Q: What does LAK on r2SCAN geometries give for a Zn atom (bonded to 5 O; 3.17 Å from the defect) at an O vacancy holding one H (charge -1; as H on metal; the missing O was bonded to 2 Ga and 1 Zn; nearest metals Zn at 1.6 Å, Ga at 1.8 Å, Ga at 1.9 Å, Zn at 3.2 Å and In at 3.3 Å) in amorphous InGaZnO4 (remark: such values missed their lab check; a learned potential made the glass; it may ionize in a larger cell; metals trap two of the electrons, and in HSE06 such forms are almost never as stable as charge +1)?
A: The electric quadrupole interaction constant C_Q(⁶⁷Zn) is 23.0 MHz.